First-principles data

When AlCrV (P-3m1) is calculated with DFT (r2SCAN), the bulk modulus B is 113 GPa. When AlFe3Ti2 (P6_3/mmc) is calculated with DFT (r2SCAN), the bulk modulus B is 141 GPa. We ran DFT (r2SCAN) on Al2BaSi2 (Cmcm) and found that its bulk modulus B is 60 GPa. We ran DFT (r2SCAN) on Sr3MnO4 (Pmmm) and found that its bulk modulus B is 105 GPa. We ran DFT (r2SCAN) on ZnTi3C2 (P6_3/mmc) and found that its bulk modulus B is 155 GPa. We ran DFT (r2SCAN) on Mn4GaAl5 (C2/m) and found that its bulk modulus B is 92 GPa. We ran DFT (r2SCAN) on Co2BaN2 (P-3m1) and found that its bulk modulus B is 115 GPa. When Mn2MgScGe2 (P4mm) is calculated with DFT (r2SCAN), the bulk modulus B is 80 GPa.